Simulation summary

[r2SCAN and r2SCAN+rVV10] In2SeTe2 (Cc, monoclinic) (remark: signs depend on the cell's orientation): electrons' part of the Pockels coefficient (r33) = -8.63 pm/V, electrons' part of the Pockels coefficient (r23) = 2.32 pm/V, electrons' part of the Pockels coefficient (r21) = -4.41 pm/V, electrons' part of the Pockels coefficient (r62) = -4.20 pm/V, electrons' part of the Pockels coefficient (r13) = 2.22 pm/V, electrons' part of the Pockels coefficient (r11) = 2.82 pm/V
[r2SCAN and r2SCAN+rVV10] ordered GeSe0.5S1.5 (Cm, monoclinic) (remark: signs depend on the cell's orientation): electrons' part of the Pockels coefficient (r11) = -0.49 pm/V, electrons' part of the Pockels coefficient (r23) = -0.27 pm/V, electrons' part of the Pockels coefficient (r33) = -0.06 pm/V, electrons' part of the Pockels coefficient (r42) = -0.40 pm/V, electrons' part of the Pockels coefficient (r53) = -0.21 pm/V, electrons' part of the Pockels coefficient (r51) = -0.06 pm/V
[DFT (r2SCAN)] KBBF (R32, rhombohedral) (remark: signs depend on the cell's orientation): electrons' part of the Pockels coefficient (r11) = 0.43 pm/V, electrons' part of the Pockels coefficient (r41) = 0.00 pm/V
[DFT (r2SCAN)] In4N12P6S (Cm, monoclinic) (remark: signs depend on the cell's orientation): electrons' part of the Pockels coefficient (r11) = -1.01 pm/V, electrons' part of the Pockels coefficient (r21) = 0.38 pm/V, electrons' part of the Pockels coefficient (r31) = -0.57 pm/V, electrons' part of the Pockels coefficient (r51) = -1.22 pm/V, electrons' part of the Pockels coefficient (r13) = -1.30 pm/V, electrons' part of the Pockels coefficient (r62) = 0.37 pm/V
[DFT (r2SCAN)] AlInO6Zn3 (R3m, rhombohedral) (remark: signs depend on the cell's orientation): electrons' part of the Pockels coefficient (r33) = 0.69 pm/V, electrons' part of the Pockels coefficient (r22) = 0.02 pm/V, electrons' part of the Pockels coefficient (r13) = 0.04 pm/V, electrons' part of the Pockels coefficient (r51) = 0.04 pm/V
[DFT (r2SCAN)] MgCdS2 (Cm) (remark: signs depend on the cell's orientation): electrons' part of the Pockels coefficient (r11) = 1.44 pm/V, electrons' part of the Pockels coefficient (r42) = -1.14 pm/V, electrons' part of the Pockels coefficient (r23) = -1.13 pm/V, electrons' part of the Pockels coefficient (r31) = -0.76 pm/V, electrons' part of the Pockels coefficient (r53) = -0.76 pm/V, electrons' part of the Pockels coefficient (r62) = -0.63 pm/V
[r2SCAN and r2SCAN+rVV10] As2O3 (P21) (remark: signs depend on the cell's orientation): electrons' part of the Pockels coefficient (r22) = 0.22 pm/V, electrons' part of the Pockels coefficient (r12) = 0.03 pm/V, electrons' part of the Pockels coefficient (r32) = -0.04 pm/V, electrons' part of the Pockels coefficient (r61) = 0.02 pm/V, electrons' part of the Pockels coefficient (r52) = 0.09 pm/V, electrons' part of the Pockels coefficient (r63) = 0.08 pm/V
[r2SCAN and r2SCAN+rVV10] ordered Ga0.5Al0.5Sb (P-4m2, tetragonal) (remark: signs depend on the cell's orientation): electrons' part of the Pockels coefficient (r51) = 4.18 pm/V, electrons' part of the Pockels coefficient (r13) = 4.17 pm/V